Computed values

Compound & System & Functional & Remark & Shift of the onset of the O K-edge absorption (relative to the same atom without the defect) [eV] & Shift of the centroid of the O K-edge absorption (relative to the same atom without the defect) [eV] \\
\hline
amorphous indium gallium zinc oxide with an atomic ratio of In:Ga:Zn = 2:1:3 & O atom (neighbours Zn at 1.85 Å (which has 3 O), Zn at 1.93 Å (4 O), In at 2.07 Å (5 O); 3.37 Å from the defect) at an O vacancy (charge +2; the missing O was bonded to 1 Ga and 3 Zn; nearest metals Zn at 2.3 Å, Zn at 2.4 Å, Zn at 2.6 Å, Ga at 3.0 Å and Zn at 3.4 Å) & r²SCAN with half a core hole & such values missed their lab check; a learned potential made the glass & 0.24 & 0.02 \\
amorphous In-Ga-Zn oxide (In:Ga:Zn = 3:1:1) & O atom (neighbours Zn at 1.99 Å (which has 4 O), In at 2.15 Å (5 O), In at 2.15 Å (5 O), In at 2.17 Å (6 O); 2.56 Å from the defect) at an O vacancy (charge 0; the missing O was bonded to 4 In; nearest metals In at 1.8 Å, In at 2.1 Å, In at 2.4 Å, In at 2.6 Å and In at 3.8 Å) & r²SCAN with a full core hole & such values missed their lab check; a learned potential made the glass & -0.55 & -0.15 \\
amorphous Ga-Zn mixed oxide with a molar Ga-to-Zn ratio of 1:5 & O atom (neighbours Ga at 1.77 Å (which has 3 O), Zn at 1.96 Å (4 O), Zn at 2.02 Å (4 O); 1.86 Å from the defect) at an O vacancy (charge +2; the missing O was bonded to 1 Ga and 2 Zn; nearest metals Zn at 2.0 Å, Ga at 2.0 Å, Zn at 2.5 Å, Zn at 3.2 Å and Ga at 3.2 Å) & r²SCAN with a full core hole & such values missed their lab check; a learned potential made the glass & -1.16 & 0.24 \\
amorphous In-Ga mixed oxide with a molar In-to-Ga ratio of 1:5 & O atom (neighbours Ga at 1.86 Å (which has 4 O), Ga at 1.93 Å (4 O), Ga at 1.94 Å (4 O); 2.1 Å from the defect) at an O vacancy (charge +2; the missing O was bonded to 3 Ga; nearest metals Ga at 2.0 Å, Ga at 2.2 Å, Ga at 2.3 Å, Ga at 3.2 Å and Ga at 3.9 Å) & r²SCAN with a full core hole & such values missed their lab check; a learned potential made the glass & -0.09 & -0.31 \\
amorphous Ga-Zn oxide (Ga:Zn = 2:1) & O atom (of a hydroxyl; neighbours Ga at 1.94 Å (which has 4 O), Zn at 2.11 Å (4 O), Zn at 2.14 Å (4 O); H at 0.974 Å; 0.97 Å from the defect) at interstitial H (charge +1; as a hydroxyl; nearest metals Ga at 2.4 Å, Zn at 2.5 Å, Zn at 2.6 Å, Ga at 2.8 Å and Ga at 3.1 Å) & LAK with a full core hole on r²SCAN geometries & such values missed their lab check; a learned potential made the glass & 2.36 & 0.71 \\
amorphous In-Ga mixed oxide with a molar In-to-Ga ratio of 2:1 & O atom (neighbours In at 2.15 Å (which has 5 O), In at 2.21 Å (5 O), In at 2.22 Å (5 O), In at 2.38 Å (6 O); 2.33 Å from the defect) at an O vacancy (charge 0; the missing O was bonded to 2 In and 1 Ga; nearest metals Ga at 1.6 Å, In at 2.0 Å, In at 2.6 Å, In at 3.1 Å and In at 3.4 Å) & r²SCAN with half a core hole & such values missed their lab check; a learned potential made the glass & -0.22 & -0.40 \\
amorphous InGaZnO$_{4}$ (a-InGaZnO$_{4}$) & O atom (of a hydroxyl; neighbours In at 2.05 Å (which has 6 O), In at 2.12 Å (6 O); H at 0.978 Å; 0.98 Å from the defect) at interstitial H (charge +1; as a hydroxyl; nearest metals Ga at 2.3 Å, In at 2.5 Å, Zn at 2.5 Å, In at 2.8 Å and In at 3.4 Å) & LAK with a full core hole on r²SCAN geometries & such values missed their lab check; a learned potential made the glass; includes a lasting rearrangement of the glass & 1.54 & 1.02 \\
amorphous In-Ga-Zn oxide (In:Ga:Zn = 1:4:1) & O atom (of a hydroxyl; neighbours Ga at 1.94 Å (which has 4 O), Zn at 2.04 Å (4 O); H at 0.970 Å; 0.97 Å from the defect) at interstitial H (charge +1; as a hydroxyl; nearest metals Ga at 2.5 Å, Zn at 2.5 Å, In at 3.0 Å, Ga at 3.4 Å and In at 3.4 Å) & r²SCAN with a full core hole & such values missed their lab check; a learned potential made the glass & 2.02 & 0.95 \\